Simulation summary

InGaZnO4 in the amorphous phase, O atom (neighbours Ga at 1.83 Å (which has 4 O), Zn at 2.04 Å (4 O), Zn at 2.11 Å (4 O), In at 2.33 Å (6 O); 2.58 Å from the defect) at interstitial H (charge 0; as H on metal; nearest metals Zn at 1.7 Å, Zn at 2.7 Å, Zn at 2.8 Å, Ga at 2.9 Å and Zn at 3.0 Å) | DFT (r2SCAN) (remark: a learned potential made the glass; this form is never the stable one in HSE06) | A_iso(¹⁷O): -23.8 MHz | ¹⁷O hyperfine principal value (smallest in magnitude): -12.5 MHz | principal value of A(¹⁷O) with the second-largest magnitude: -12.7 MHz | oxygen-17 principal hyperfine parameter A of largest magnitude: -46.1 MHz
amorphous In-Ga-O with In:Ga = 1:2, O atom (neighbours Ga at 1.87 Å (which has 3 O), In at 2.17 Å (6 O), In at 2.21 Å (6 O); 2.49 Å from the defect) at an O vacancy (charge +1; the missing O was bonded to 1 In and 2 Ga; nearest metals Ga at 1.8 Å, Ga at 2.0 Å, In at 2.3 Å, In at 3.3 Å and Ga at 3.5 Å) | HSE06 on r2SCAN geometries (remark: not checked against measurements; a learned potential made the glass; it may ionize in a larger cell; this form is never the stable one in HSE06) | A_iso(¹⁷O): -90.0 MHz | ¹⁷O hyperfine principal value (smallest in magnitude): -76.0 MHz | principal value of A(¹⁷O) with the second-largest magnitude: -76.0 MHz | oxygen-17 principal hyperfine parameter A of largest magnitude: -117 MHz
amorphous In-Ga-Zn-O (In:Ga:Zn = 1:3:6), O atom (neighbours Zn at 1.91 Å (which has 3 O), Zn at 1.95 Å (4 O), Zn at 1.98 Å (4 O), Zn at 2.02 Å (4 O); H at 2.30 Å; 2.3 Å from the defect) at interstitial H (charge 0; as H on metal; nearest metals Zn at 1.8 Å, Zn at 1.8 Å, Ga at 2.4 Å, Ga at 2.7 Å and Zn at 3.0 Å) | LAK on r2SCAN geometries (remark: a learned potential made the glass; the structure isn't a minimum in HSE06; this form is never the stable one in HSE06) | A_iso(¹⁷O): -44.0 MHz | ¹⁷O hyperfine principal value (smallest in magnitude): -16.0 MHz | principal value of A(¹⁷O) with the second-largest magnitude: -16.8 MHz | oxygen-17 principal hyperfine parameter A of largest magnitude: -99.2 MHz
amorphous In-Ga-Zn-O (In:Ga:Zn = 1:3:2), O atom (neighbours Ga at 1.81 Å (which has 4 O), Ga at 1.82 Å (3 O); 3.04 Å from the defect) at an O vacancy holding one H (charge 0; as H on metal; the missing O was bonded to 1 Ga and 3 Zn; nearest metals Zn at 1.4 Å, Ga at 1.8 Å, Ga at 3.2 Å, Zn at 3.4 Å and Ga at 3.6 Å) | DFT (r2SCAN) (remark: not checked against measurements; a learned potential made the glass; this form is never the stable one in HSE06) | A_iso(¹⁷O): -13.0 MHz | ¹⁷O hyperfine principal value (smallest in magnitude): -2.6 MHz | principal value of A(¹⁷O) with the second-largest magnitude: -2.9 MHz | oxygen-17 principal hyperfine parameter A of largest magnitude: -33.5 MHz
amorphous Ga-Zn oxide (Ga:Zn = 5:1), O atom (neighbours Ga at 1.84 Å (which has 4 O), Ga at 1.85 Å (3 O), Zn at 2.08 Å (4 O); 2.9 Å from the defect) at an O vacancy (charge +1; the missing O was bonded to 2 Ga and 1 Zn; nearest metals Ga at 1.9 Å, Ga at 2.0 Å, Zn at 2.5 Å, Ga at 3.0 Å and Ga at 3.2 Å) | LAK on r2SCAN geometries (remark: not checked against measurements; a learned potential made the glass; this form is never the stable one in HSE06) | A_iso(¹⁷O): -84.0 MHz | ¹⁷O hyperfine principal value (smallest in magnitude): -64.0 MHz | principal value of A(¹⁷O) with the second-largest magnitude: -65.0 MHz | oxygen-17 principal hyperfine parameter A of largest magnitude: -121 MHz
amorphous In-Ga-Zn oxide (In:Ga:Zn = 1:2:1), O atom (neighbours Zn at 1.92 Å (which has 4 O), In at 2.05 Å (5 O), In at 2.09 Å (5 O); 3.07 Å from the defect) at an O vacancy (charge +1; the missing O was bonded to 2 In, 1 Ga and 1 Zn; nearest metals Zn at 2.1 Å, In at 2.2 Å, In at 2.3 Å, Ga at 2.5 Å and In at 3.3 Å) | DFT (r2SCAN) (remark: not checked against measurements; a learned potential made the glass; this form is never the stable one in HSE06) | A_iso(¹⁷O): -39.0 MHz | ¹⁷O hyperfine principal value (smallest in magnitude): -31.5 MHz | principal value of A(¹⁷O) with the second-largest magnitude: -31.9 MHz | oxygen-17 principal hyperfine parameter A of largest magnitude: -53.6 MHz
amorphous In-Ga-Zn oxide (In:Ga:Zn = 1:1:2), O atom (neighbours Zn at 1.84 Å (which has 3 O), Zn at 1.97 Å (4 O), Zn at 1.98 Å (5 O); 3.31 Å from the defect) at an O vacancy (charge +1; the missing O was bonded to 2 In and 2 Zn; nearest metals Zn at 2.0 Å, In at 2.1 Å, In at 2.3 Å, Zn at 2.4 Å and In at 3.2 Å) | HSE06 on r2SCAN geometries (remark: not checked against measurements; a learned potential made the glass; this form is never the stable one in HSE06) | A_iso(¹⁷O): -24.7 MHz | ¹⁷O hyperfine principal value (smallest in magnitude): -15.6 MHz | principal value of A(¹⁷O) with the second-largest magnitude: -15.7 MHz | oxygen-17 principal hyperfine parameter A of largest magnitude: -42.8 MHz
amorphous In-Zn oxide (In:Zn = 1:2), O atom (neighbours Zn at 1.90 Å (which has 4 O), Zn at 1.95 Å (4 O), In at 2.08 Å (4 O); 2.97 Å from the defect) at an O vacancy (charge +1; the missing O was bonded to 1 In and 2 Zn; nearest metals Zn at 1.9 Å, In at 2.0 Å, Zn at 2.9 Å, Zn at 3.3 Å and Zn at 3.4 Å) | DFT (r2SCAN) (remark: not checked against measurements; a learned potential made the glass; it may ionize in a larger cell; this form is never the stable one in HSE06) | A_iso(¹⁷O): -104 MHz | ¹⁷O hyperfine principal value (smallest in magnitude): -89.0 MHz | principal value of A(¹⁷O) with the second-largest magnitude: -89.0 MHz | oxygen-17 principal hyperfine parameter A of largest magnitude: -134 MHz
amorphous In-Ga-O with In:Ga = 1:5, O atom (neighbours Ga at 1.82 Å (which has 3 O), In at 2.11 Å (5 O), Ga at 2.21 Å (5 O); 2.68 Å from the defect) at an O vacancy (charge +1; the missing O was bonded to 4 Ga; nearest metals Ga at 1.9 Å, Ga at 2.1 Å, Ga at 2.4 Å, Ga at 2.4 Å and Ga at 3.2 Å) | HSE06 on r2SCAN geometries (remark: not checked against measurements; a learned potential made the glass; this form is never the stable one in HSE06) | A_iso(¹⁷O): -67.8 MHz | ¹⁷O hyperfine principal value (smallest in magnitude): -53.2 MHz | principal value of A(¹⁷O) with the second-largest magnitude: -53.8 MHz | oxygen-17 principal hyperfine parameter A of largest magnitude: -96.4 MHz
amorphous In-Ga-Zn-O (In:Ga:Zn = 1:4:1), O atom (neighbours Ga at 1.87 Å (which has 3 O), Ga at 1.89 Å (4 O), In at 2.21 Å (5 O); 2.8 Å from the defect) at an O vacancy (charge +1; the missing O was bonded to 3 Ga; nearest metals Ga at 1.7 Å, Ga at 2.1 Å, Ga at 2.4 Å, Ga at 3.4 Å and In at 3.6 Å) | LAK on r2SCAN geometries (remark: not checked against measurements; a learned potential made the glass; this form is never the stable one in HSE06) | A_iso(¹⁷O): -42.6 MHz | ¹⁷O hyperfine principal value (smallest in magnitude): -35.8 MHz | principal value of A(¹⁷O) with the second-largest magnitude: -35.8 MHz | oxygen-17 principal hyperfine parameter A of largest magnitude: -56.1 MHz
amorphous Ga-Zn-O with Ga:Zn = 1:5, O atom (neighbours Zn at 1.96 Å (which has 4 O), Zn at 1.98 Å (4 O), Zn at 1.99 Å (3 O), Zn at 2.09 Å (4 O); 3.19 Å from the defect) at an O vacancy holding one H (charge 0; as H on metal; the missing O was bonded to 5 Zn; nearest metals Zn at 2.0 Å, Zn at 2.2 Å, Zn at 2.2 Å, Zn at 2.4 Å and Zn at 2.4 Å) | HSE06 on r2SCAN geometries (remark: not checked against measurements; a learned potential made the glass; it may ionize in a larger cell; this form is never the stable one in HSE06) | A_iso(¹⁷O): -44.9 MHz | ¹⁷O hyperfine principal value (smallest in magnitude): -39.4 MHz | principal value of A(¹⁷O) with the second-largest magnitude: -39.6 MHz | oxygen-17 principal hyperfine parameter A of largest magnitude: -55.6 MHz